amorphous SiO2 with 4.1 OH per nm², band of the rock of CH3 bonded to C (mixed with the rock of CH3 bonded to N; the lower in wavenumber of 2 such; one mode per cell) at the reacting site after the step O-H* + (O)2Hf(NEtMe)2* → (O)3Hf(NEtMe)* + HNEtMe (earlier: Hf(NEtMe)4 binds at O-H and loses NEtMe as HNEtMe, then the grafted group loses NEtMe as HNEtMe to another O-H), 1.5 nm² cell by r²SCAN+rVV10 (remark: such values missed their lab check in r2SCAN+rVV10; one small patch, and a learned potential made the glass; the product may have lower forms) → harmonic wavenumber 1104 cm-1